Formula	Space group	Theory	ΔHf [eV per atom]
BrLu3O4	P4/mmm, #123	rMS-RPBEl	-2.97
MgLu2SiO6	R-3	MACE-MPA-0 (machine-learned potential)	-3.30